When NiAl3 (space group R-3m) is calculated with PBE, the N(E) within ~0.2 eV of EF is 0.310 states/eV per atom and the average Fermi velocity is 6.887 10⁵ m/s.

When Ag1 Au1 Mg2 (space group Fm-3m, cubic) is calculated with PBE+D3(BJ), the N(E) within ~0.2 eV of EF is 0.269 states/eV per atom and the average Fermi velocity is 12.68 10⁵ m/s.

When N3 Nb1 Zr2 (space group I4/mmm, tetragonal) (+1.5% [001] uniaxial strain) is calculated with r²SCAN, the N(E) within ~0.2 eV of EF is 0.388 states/eV per atom.

We ran PBEsol+D3(BJ) on In (space group P6/mmm) and found that its N(E) within ~0.2 eV of EF is 0.547 states/eV per atom and its average Fermi velocity is 13.45 10⁵ m/s.

When Lu1 Mg1 (space group Pm-3m, cubic) is calculated with rev-vdW-DF2, the N(E) within ~0.2 eV of EF is 1.138 states/eV per atom and the average Fermi velocity is 3.739 10⁵ m/s.

We ran PBEsol on Al1 Co1 (space group P-6m2, hexagonal) and found that its N(E) within ~0.2 eV of EF is 0.659 states/eV per atom, its average Fermi velocity is 4.440 10⁵ m/s, its spin polarization near EF is -12.56 % and its maximum site-projected spin moment is 0.640 μ_B.

When TaNb3C4 (space group R-3m) (on the lattice of TaNb3N4) is calculated with r²SCAN+SOC, the N(E) within ~0.2 eV of EF is 0.335 states/eV per atom.

We ran LDA on Fe2 Ni1 Pd1 (space group P3m1, trigonal) and found that its N(E) within ~0.2 eV of EF is 1.033 states/eV per atom, its average Fermi velocity is 2.795 10⁵ m/s, its spin polarization near EF is -56.84 % and its maximum site-projected spin moment is 2.603 μ_B.

When Co3 Ru3 Ta1 Ti1 (space group P4mm, tetragonal) (ε_biax = -1% in the (001) plane) is calculated with r²SCAN, the N(E) within ~0.2 eV of EF is 1.081 states/eV per atom, the E(ε) − E(0) is 2.818 meV atom⁻¹ and the avg. in-plane stress (+ = tension) is -3.299 GPa.

We ran PBE on Co3Ag (space group P-6m2) and found that its N(E) within ~0.2 eV of EF is 0.966 states/eV per atom, its average Fermi velocity is 2.874 10⁵ m/s, its spin polarization near EF is -66.66 % and its maximum site-projected spin moment is 1.704 μ_B.

When Sn2Si3 (space group Imm2) (on the lattice of Ge2Si3) is calculated with PBEsol (remark: doubtful), the N(E) within ~0.2 eV of EF is 0.075 states/eV per atom.

When Co1 Mg1 O4 Pb2 (space group P4/mmm, tetragonal) is calculated with PBE, the N(E) within ~0.2 eV of EF is 0.433 states/eV per atom, the spin polarization near EF is -30.30 % and the maximum site-projected spin moment is 0.704 μ_B.

We ran PBE on fluorite-type titanium(II) hydride (under 1.5 GPa pressure) and found that its N(E) within ~0.2 eV of EF is 0.578 states/eV per atom, its average Fermi velocity is 1.909 10⁵ m/s, its intraband plasma frequency ωp (isotropic average) is 2.880 eV and its ρ × λ (directional average) is 10.87 10⁻¹⁶ Ω m².

We ran PBEsol on InAgO (space group Cmme) (at 6 GPa) and found that its N(E) within ~0.2 eV of EF is 0.104 states/eV per atom.

We ran r²SCAN on Co2 Ni1 Si6 (space group I4/mmm, tetragonal) (ε_biax = -1.2% in the (001) plane) and found that its N(E) within ~0.2 eV of EF is 0.232 states/eV per atom, its E(ε) − E(0) is 2.730 meV atom⁻¹ and its avg. in-plane stress (+ = tension) is -2.862 GPa.

When Ge2 Mo1 Si2 Ti3 (space group Pmm2, orthorhombic) is calculated with PBEsol, the N(E) within ~0.2 eV of EF is 0.513 states/eV per atom.

When CrMoO6 (space group P4/mmm) (at 2.5 GPa) is calculated with SCAN (remark: doubtful), the N(E) within ~0.2 eV of EF is 0.421 states/eV per atom.

When Cu3 Rb2 S4 (space group Fmmm, orthorhombic) is calculated with WC, the N(E) within ~0.2 eV of EF is 0.904 states/eV per atom.

When ZrN (space group P63/mmc) (-4.5% biaxial strain in the (0001) plane) is calculated with r²SCAN, the N(E) within ~0.2 eV of EF is 0.299 states/eV per atom.

We ran r²SCAN on Hf1 Si3 Ti2 (space group Cmmm, orthorhombic) and found that its N(E) within ~0.2 eV of EF is 0.517 states/eV per atom.

We ran LDA on Ni1 Pt1 Ru2 (space group P2/m, monoclinic) (under 5 GPa pressure) and found that its N(E) within ~0.2 eV of EF is 1.395 states/eV per atom and its average Fermi velocity is 3.245 10⁵ m/s.

We ran PBEsol on HfZrTiN3 (space group P3m1) (+1.5% biaxial strain in the (0001) plane) (remark: doubtful: the k-mesh, or the interpolation on it, may be too coarse) and found that its N(E) within ~0.2 eV of EF is 0.348 states/eV per atom.

When Pd1 Pt1 Si2 (space group Pmn21, orthorhombic) is calculated with PBEsol, the N(E) within ~0.2 eV of EF is 0.241 states/eV per atom.

We ran PBE on Ca1 Fe2 Hf1 O6 (space group R32, rhombohedral) and found that its N(E) within ~0.2 eV of EF is 0.487 states/eV per atom, its spin polarization near EF is -78.54 % and its maximum site-projected spin moment is 2.657 μ_B.